When AlClF2 adsorbed on Al/Co-terminated CoAl(110) is calculated with RPBE//rev-vdW-DF2 (remark: the same calculation in rev-vdW-DF2 missed its lab check on binding energies), the G_ads (harmonic), 10 Pa, 200 °C is 0.14 eV, the G_ads (harmonic), 10 Pa, 300 °C is 0.40 eV and the G_ads (harmonic), 10 Pa, 400 °C is 0.65 eV.

When aqueous [TiF4(H2O)2]⁻ (octahedral, doublet) is calculated with ωB97M-V/SMD//B3LYP-D4 with 12 explicit outer waters, the Σq_IAO(outer H2O) is -0.07 e.

We ran transition-state theory on optB88-vdW//r2SCAN+rVV10 on the reaction [C5H7O2]* + Mo(NMe2)4 → NMe2* + [C5H7O2]Mo(NMe2)3 (Mo(NMe2)4 = tetrakis(dimethylamido)molybdenum) at a full inhibitor layer of acetylacetone (enol) (bound by Hacac + NH2* → C5H7O2* + NH3; 3.4 per nm²), less one molecule per cell, on amorphous Si3N4 with 4.3×10¹⁴ cm⁻² NH2 and 4.3×10¹⁴ cm⁻² NH (10 Pa gas pressure, 1.16 nm² cell) (remark: not checked against measurements; from a constrained structure, not a true saddle; its edge-sharing tetrahedra may be unusually reactive; one patch of a glass that a learned potential made; the final products' energy is unknown; the slab has a lower form; with estimated vibrations) and found that its log10 of the net turnover frequency in s⁻¹ at 150 °C, neglecting competing reactions is -37.3, its log10 of the net turnover frequency in s⁻¹ at 250 °C, neglecting competing reactions is -30.6 and its log10 of the net turnover frequency in s⁻¹ at 350 °C, neglecting competing reactions is -26.2.

When an O atom (bonded to 2 In and 1 Zn; to 3 In and 1 Zn without the defect; 2.98 Å from the defect) at interstitial H (charge -1; as a hydroxyl; nearest metals Zn at 2.5 Å, Ga at 2.5 Å, In at 2.6 Å, In at 2.7 Å and Zn at 3.0 Å) in low-density a-InGaZnO4 model with ρ = 5.24 g·cm⁻³ is calculated with LAK on r2SCAN geometries (remark: such values missed their lab check; a learned potential made the glass; metals trap two of the electrons, and in HSE06 such forms are almost never as stable as charge +1; includes a lasting rearrangement of the glass), the oxygen-17 quadrupolar coupling C_Q is 3.37 MHz.

When B–O scission by H3PO4(aq) + H3O⁺(aq) in borosilicate glass modeled as the B(OH)2–OSi(OH)3 cluster (3 extra explicit H2O, [preassociated etchant] = 1 M, associative mechanism) is calculated with ωB97M-V/C-PCM//B3LYP-D4 (remark: this method missed its lab check), the Gibbs energy change ΔG for forming the prereaction complex from the separated reactants at 25 °C is 7.4 kJ mol⁻¹, the Gibbs free energy of the first transition state (B-O bond formation) relative to the separated reactants at 25 °C is 45.0 kJ mol⁻¹, the ΔG of the first intermediate (adduct) vs. separated reactants at 25 °C is 45.1 kJ mol⁻¹, the Gibbs free energy change from the separated reactants to the second intermediate, an adduct, at 25 °C is 61.0 kJ mol⁻¹ and the ΔG of the product complex vs. separated reactants (25 °C) is 42.4 kJ mol⁻¹.

We ran RPBE//rev-vdW-DF2 on the reaction Ru(PhEt)(chd)* → Ru(cyclo[CH2CHCHCHCHCH])(PhEt)* + H* on Ru(0001) precovered with 3.8 NH per nm² (1.59 nm² cell, PhEt: ethylbenzene, chd: 1,3-cyclohexadiene) (remark: any barrier to entering the layer is left out) and found that its Ea,app (from the gas-phase reactant) is 1.71 eV.

We ran r²SCAN on diffusion of the Cu vacancy along the metastable form of the coincidence interface of Al-terminated θ-CuAl2(001) with Ta-terminated WC-type TaN(0001) (lattices matched 3:15 by surface cells, in-plane rotation 15°, TaN lattice strained to fit by 0.1% and -3.7%) (remark: this method missed its lab check; an idealized interface; the clean interface may be only metastable) and found that its [010] migration barrier is 0.98 eV, its [-100] migration barrier is 0.98 eV, its lowest activation energy for migration along the boundary minus that in the bulk is 0.14 eV and its migration barrier in the easiest direction minus the bulk's, plus the segregation energy is -0.98 eV.

When the gas-phase reaction P(tBu)3 → P(tBu)2 + tBu is calculated with a collision-limit estimate on PBE0-D3(BJ) (remark: not checked against measurements), the log10 k∞ (s⁻¹), upper bound, 200 °C is -0.6, the log10 k∞ (s⁻¹), upper bound, 300 °C is 3.3 and the log10 k∞ (s⁻¹), upper bound, 400 °C is 6.0.

We ran r²SCAN on OZr3 in No. 182 (cell and coordinates from the r²SCAN meta-GGA) and found that its product of bulk resistivity and electron mean free path for current along a, with constant mean free path is 37.4 ×10⁻¹⁶ Ω m², its ρ₀λ product along c (constant mean free path approximation) is 11.2 ×10⁻¹⁶ Ω m² and its ρλ product (constant mean free path, from the direction-averaged conductivity) is 21.0 ×10⁻¹⁶ Ω m².

When Si on N's site in Mo2N in I41/amd is calculated with r²SCAN (remark: not checked against measurements; the host's order may not be its lowest; the perfect host can distort, which makes this less sure), the Si impurity formation energy, referenced to bulk Si and N2 is 4.02 eV.

We ran r²SCAN on an In atom (bonded to 5 O; 3.55 Å from the defect) at interstitial H (charge -1; as H on metal; nearest metals Ga at 1.6 Å, Ga at 2.1 Å, Ga at 3.1 Å, In at 3.2 Å and In at 3.2 Å) in amorphous In-Ga-Zn oxide (In:Ga:Zn = 3:1:1) (remark: not checked against measurements; a learned potential made the glass; usually not the lowest form at this charge; without the cell's charged background, about 0.2 eV higher per unit of positive charge; with the core hole its sign may differ) and found that its initial-state In 1s core-level binding energy shift relative to the In average in the defect-free film is 0.02 eV and its initial-state contribution to the In 1s binding energy shift, referenced to the same atom with no defect present is -0.07 eV.

We ran binary-encounter-Bethe (BEB) theory on Hartree-Fock orbitals with an ωB97M-V threshold on gaseous RuI(CO) (name: carbonyliodoruthenium) (remark: not checked against measurements; Hartree-Fock's electronic state may differ from DFT's; a ground state's spin is unsure) and found that its Maxwellian electron-impact ionization rate coefficient at Te = 2 eV is 9.2e-16 m³/s, its Maxwellian electron-impact ionization rate coefficient at Te = 3 eV is 5.6e-15 m³/s, its Maxwellian electron-impact ionization rate coefficient at Te = 5 eV is 2.8e-14 m³/s and its Maxwellian electron-impact ionization rate coefficient at Te = 10 eV is 1.1e-13 m³/s.

When a vacancy of O next to a vacancy of O in alpha-quartz SiO2 in P3221 (charge -1, spin 1/2, about C2 symmetry, nucleus: O with 2 Si at 1.59 to 1.66 Å, 3.27 Å from the atom with the most spin, mean of 2 alike) is calculated with PBEsol on HSE06 geometries, the ¹⁷O isotropic hyperfine coupling constant is -18.5 MHz, the anisotropic ¹⁷O hyperfine coupling constant b (A∥ = a + 2b) is -1.05 MHz, the ¹⁷O CQ is -5.27 MHz and the Voronoi spin population of the atom is 0.010 electrons.

We ran r2SCAN on HSE06 geometries on a substitutional vanadium dopant in diamond cubic elemental silicon in No. 227 (charge -1, spin 1, about Td symmetry, nucleus: V with 4 Si at 2.44 to 2.45 Å, part of the defect and with the most spin) and found that its Voronoi spin population of the atom is 2.055 electrons.

We ran r2SCAN+rVV10//rev-vdW-DF2 on AlH(CH3)2Br_ad → Al(CH3)2Br_ad + H_ad on Al-terminated γ-TiAl (110) (remark: this method puts whole depositions too far uphill; a bond is so stretched that an adsorbate may be little more than its pieces; the slab's lower magnetic state isn't used) and found that its ΔE_rxn (species adsorbed separately) is -0.45 eV.

We ran rev-vdW-DF2 on Cl in place of one Si atom in the top plane of the Si/Ti-terminated Ti5Si3(0001) surface (remark: metastable, as the impurity lies lower away from the site) and found that its z(Cl) − z(top atoms of clean surface) is 0.75 angstrom, its off-centre displacement of the chlorine atom is 0.75 angstrom, its Cl–Ti NN distance is 2.55 angstrom, its Bader effective charge of Cl is -0.80 e and its maximum host-atom displacement Δr_max is 0.54 angstrom.

When the splitting of RuH(PF3)* into RuH* and PF3* on the RuAl(100) surface with aluminum as the outermost layer is calculated with harmonic transition-state theory on r2SCAN+rVV10//rev-vdW-DF2 (remark: the same calculation in rev-vdW-DF2 missed its lab check on barriers), the log10 of the rate constant of the forward reaction in s⁻¹ at 200 °C is -7.2, the log10 of the rate constant of the forward reaction in s⁻¹ at 300 °C is -3.5 and the log10 of the rate constant of the forward reaction in s⁻¹ at 400 °C is -1.0.

We ran non-spin-polarized r2SCAN+rVV10//rev-vdW-DF2 on the reaction SiBrI* → SiI* + Br* on C54-TiSi2(111) (remark: the same calculation in rev-vdW-DF2 missed its lab check; these minima needn't be the lowest) and found that its ΔE‡_fwd relative to the local minimum adjoining the TS on the reactant side is -0.003 eV and its barrier of the reverse reaction from the nearest minimum on the product side of the transition state is 0.499 eV.

When the dissociation of adsorbed C6H6 into adsorbed cyclo[CCHCHCHCHCH] and adsorbed H on Ir(111) is calculated with rev-vdW-DF2 (remark: not checked against measurements), the ΔE_rxn (species adsorbed separately) is 0.56 eV.

When a surface W atom (bonded to 10 W, and to C of the adsorbate; level with the adsorbate-free surface's top heavy atom) beside intact adsorbed EtCOOH on bare W(110) (coverage 0.88 per nm²) is calculated with r2SCAN on r2SCAN+rVV10 geometries, the Bader effective charge of tungsten in the ground state is 0.23 e and the W Bader charge (core-hole state, incl. hole charge) is -0.35 e.

When gaseous ZnEt(NEtMe)⁺ (doublet, cation of: ethyl(ethylmethylamido)zinc) is calculated with ωB97X-D3(BJ), the Zn–C distance (center to ligand) is 1.928 angstrom, the r(Zn-N) is 1.961 angstrom and the C–Zn–N angle is 179 deg.

We ran HSE06 on r2SCAN geometries on an O atom (bonded to 2 In and 2 Zn; 3.00 Å from the defect) at interstitial H (charge -1; as a hydroxyl; nearest metals Zn at 2.1 Å, Zn at 2.3 Å, Ga at 2.3 Å, In at 2.7 Å and In at 3.0 Å) in In-Ga-Zn oxide (amorphous, 2:1:1 metal atomic ratio) (remark: such values missed their lab check; a learned potential made the glass; it may ionize in a larger cell; metals trap two of the electrons, and in HSE06 such forms are almost never as stable as charge +1) and found that its oxygen-17 quadrupolar coupling C_Q is -2.66 MHz.

When rhodium aluminide in No. 221 is calculated with RPBE on rescaled r2SCAN geometries (remark: not checked against measurements), the ballistic conductance per cross-sectional area of the bulk crystal for [10-1] transport at 300 K is 0.420 ×10¹⁵ S/m².

When AlN(0001) (initially 0.75 ML NH2 + 0.25 ML NH3 filling the Al top sites) with 9.0 Br atoms per nm² in place of NH2 (lateral cell area of 1.00 nm²) is calculated with r2SCAN+rVV10 (remark: a rebuilt layer, which a real surface needn't reach; from a provisional projection; the polar slab has an unscreened field), the ICOHP_avg,before of retained Al–N back bonds for surface Al that ends up bonded to 1 added Br is -5.56 eV and the mean ICOHP per intact Al–N back bond in the modified surface, surface Al carrying 1 added Br is -5.60 eV.